the reaction HCOOH* → COOH* + H* on Ru(0001) precovered with 1.9 chd per nm², 1.59 nm² cell, chd: 1,3-cyclohexadiene by optB88-vdW//rev-vdW-DF2 (remark: the same calculation in rev-vdW-DF2 missed its lab check on clean surfaces' barriers; any barrier to entering the layer is left out) → energy of the transition state relative to the gas-phase reactant -0.52 eV